Simulation summary

## SnGeSi4 (Cm), In substituting for Si (site 3 of 8), 1 in 24
r2SCAN meta-GGA results
energy of substitution: 0.88 eV

## CuNiCo (No. 44)
DFT (PBE) results
DOS near E_F (about ±0.2 eV): 1.180 states/eV per atom
average v_F: 2.360 10⁵ m/s
spin polarisation of the electronic states near the Fermi level: -73.09 %
largest single-site spin moment (m_max): 1.789 Bohr magnetons

## TiSiC2 (No. 156), (11-20) facet, 4.9 Å thick layer
HSEsol results
theoretical direct band gap: 1.282 eV

## Zn2BeS3 (No. 156), (11-20) facet, 3.7 Å thick layer
DFT (PBEsol) results
E_vac − E_VBM: 6.38 eV

## LiTi3S6 (P-3m1), neutral Li-on-S antisite (site 3 of 3), 40-atom cell
DFT-LDA results
DOS near E_F (about ±0.4 eV): 0.452 states/eV per atom

## GeSiO4 (No. 65), nitrogen on the oxygen site (N(O)) (next to 1 Ge and 2 Si), 1/16 substitution
HSE06+D3(BJ) results
remark: doubtful
theoretical maximum bandgap in the neighbourhood of the Fermi energy: 2.986 eV
net spin magnetization integrated over the cell: 1 Bohr magnetons
largest single-site spin moment (m_max): 0.615 Bohr magnetons

## VOF (Pmmn)
PBE+D3(BJ) results
unit-cell parameter a: 3.118 Å
b: 3.828 Å
density: 4.266 g/cc
average nearest-neighbor distance: 1.969 Å
experimental value: VOF (rutile, P42/mnm): density 4.46 g/cm³ (directly observed density)

## In2GaAl3SbAs5 (Cm)
DFT (PBEsol) results
volume per atom: 25.5 Å3/atom

## 1T-SnSe2 (No. 164), free-standing 2D crystal, 4L
r²SCAN+rVV10 results
electron affinity: 5.34 eV
experimental value: SnSe2 (P-3m1): electron affinity 5.18 eV (n-type)

## SnGeSb2Se2Te3 (No. 8), (010) facet, 11.8 Å thick layer
DFT (PBEsol) results
electron affinity: 3.99 eV

## CdBaPF (No. 129), (100) facet, 10.9 Å thick layer
r²SCAN+D3(BJ) results
electron affinity: 2.53 eV

## Fe8NiCo3 (No. 221), neutral nickel antisite on the cobalt site (Ni(Co)), supercell of 24 atoms
RPBE results
DOS near E_F (about ±0.4 eV): 0.870 states/eV per atom
spin polarisation of the electronic states near the Fermi level: -60.77 %
net spin magnetization integrated over the cell: 53.41 Bohr magnetons
largest single-site spin moment (m_max): 2.738 Bohr magnetons

## InScLa2O6 (No. 14), (010) facet, 8.6 Å thick layer
SevenNet-0 (machine-learned potential) results
specific surface energy: 1.02 J m-2

## SnWS2Te2 (No. 44), (110) facet, 5.4 Å thick layer
revPBE results
electron affinity: 4.46 eV

## chalcopyrite AgGaS2 (I-42d), neutral Ga vacancy, 32-atom cell, from the pure elements
DFT (PBE) results
remark: doubtful: it includes the strain energy of another functional's geometry
E_f: 3.94 eV

## FePd (R-3m)
DFT (PBEsol) results
DOS near E_F (about ±0.2 eV): 0.851 states/eV per atom
average v_F: 3.890 10⁵ m/s
spin polarisation of the electronic states near the Fermi level: -67.33 %
largest single-site spin moment (m_max): 2.928 Bohr magnetons
experimental value: FePd (CuAuI type, P4/mmm): ordered moment 2.85 μB (for Fe)

## Ga3AlZnCdO8 (No. 160)
DFT (PBEsol) results
remark: doubtful
reciprocal of the direction-averaged inverse hole effective mass: 0.997 m_e

## Si4Ge3C (No. 215), arsenic on the germanium site (As(Ge)), 1/24 substitution
PBE+D3(BJ) results
DOS near E_F (about ±0.4 eV): 0.091 states/eV per atom

## AgCoAl (I4mm)
r2SCAN meta-GGA results
DOS near E_F (about ±0.2 eV): 0.435 states/eV per atom
average v_F: 4.752 10⁵ m/s

## NbSrKPO6 (No. 216), scandium on the niobium site (Sc(Nb)), 1/4 substitution
r2SCAN meta-GGA results
unit-cell parameter a: 7.583 Å
average nearest-neighbor distance at the 6-coordinate dopant site: 2.118 Å
volumetric strain based on volume per atom: 0.195 %

## PtPdGeSi (Pmc21), (010) surface, 12.2 Å film
PET-OMAD-S (machine-learned potential) results
specific surface energy: 1.65 J m-2

## Hf2PbBaO6 (No. 107)
DFT (PBEsol) results
volume per atom: 14.3 Å3/atom

## MoRb4Se2S2 (No. 35)
DFT (PBEsol) results
remark: doubtful: it includes the strain energy of another functional's geometry
excess enthalpy over a mechanical mixture of P-43m Rb4MoS4 and P-43m Rb4MoSe4: 0.485 meV/atom

## GaAl2P2As (No. 44), (010) facet, 3.9 Å thick layer
PBE0@PBE results
theoretical E_g: 3.32 eV